Computed values

With PBEsol, we obtain for Sn4S7Se [R3m] (+2.4% uniaxial strain along [11-20]) a strain energy of 2.518 meV per atom and a σ_uniaxial (tensile > 0) of 1.441 GPa.